Calculated properties

Q: What does harmonic transition-state theory on rev-vdW-DF2 give for the bond scission of adsorbed SiI(CH3)3 that gives Si(CH3)3* and I* on molybdenum (110) (remark: this method missed its lab check on barriers)?
A: The log10 of the forward rate constant in s⁻¹ (200 °C) is 10.7, the log10 of the forward rate constant in s⁻¹ (300 °C) is 11.0, the log10 of the forward rate constant in s⁻¹ (400 °C) is 11.2, the log10 of the backward rate constant in s⁻¹ (300 °C, per site at unit coverages) is -3.9 and the log10 of the reaction probability per collision from the gas (300 °C) is 0.0.

Q: What does optB88-vdW//rev-vdW-DF2 give for HCHO(ads) → HCO(ads) + H(ads) on tetragonal MoSi2(110) (Mo/Si termination) (remark: the same calculation in rev-vdW-DF2 missed its lab check)?
A: The activation barrier from the adsorbed reactant is 0.58 eV and the energy of the transition state relative to the gas-phase reactant is -1.32 eV.

Task: estimate the PBE0-D3(BJ) result for gaseous TiBr3.
Answer: dipole moment 0.00 D, HOMO energy -7.65 eV, calculated HOMO-LUMO gap 4.44 eV, zero-point energy 7.3 kJ/mol, standard entropy at 298 K 362 J/(mol K) and harmonic wavenumber of the strongest infrared band 400 cm-1

Q: What does r²SCAN+rVV10 give for Mo on S's site beside a vacancy of S across the layer in free-standing monolayer 2H-MoS2 (remark: not checked against measurements)?
A: The formation energy when neutral (from bcc Mo and α-S) is 8.29 eV, the formation energy when neutral (Mo-rich) is 5.52 eV and the formation energy when neutral (S-rich) is 11.07 eV.

Task: estimate the HSE06 ΔSCF on r²SCAN+rVV10 geometries result for an F atom (bonded to 2 Hf of the surface) of the adsorbed product of the step MoF6 → MoF5* + F* on bare (-111) surface of monoclinic HfO2 (coverage 0.76 per nm²) (remark: its lab check passed, but had no case like this; the product may have lower forms).
Answer: core-level F 1s binding energy (from the vacuum level of the adsorbate-free surface, calibrated to one measured line) 690.23 eV

Q: What does rev-vdW-DF2//r²SCAN+rVV10 give for MoOF4 adsorbed on a full inhibitor layer of acetic acid (bound by AcOH → C2H3O2* + ½ H2; 7.4 per nm²), less one molecule per cell, on bare (110) face of tungsten (1.48 nm² cell) (remark: not checked against measurements; the inhibitors move aside, over an unknown barrier)?
A: The molecular adsorption energy (negative if bound) is -1.00 eV.

Task: estimate the r²SCAN+rVV10 result for isolated Mo_ad on Ta(110) (biaxial tension, ε = 1.5%).
Answer: distance to the nearest Ta atom (at its lowest site) 2.47 Å, height above the clean surface's outermost atom (at its lowest site) 1.65 Å, Bader charge (at its lowest site) -0.56 e and magnitude of its Hirshfeld spin moment (at its lowest site) 0.00 μB

Task: estimate the r²SCAN+rVV10 result for a Si atom (bonded to 4 F) of intact adsorbed SiF4 on clean (10-10) surface of AlN (coverage 1.08 per nm²) (remark: at best metastable, as a reacted form is lower).
Answer: shortest bond length Si-F 1.54 Å, longest bond length Si-F 1.59 Å and height above the adsorbate-free surface's top heavy atom 2.6 Å